Computed values

With r2SCAN+rVV10, we obtain for a Nb(110) coating on Sc2O3(110) a separation between the metal and substrate slabs of 1.94 Å.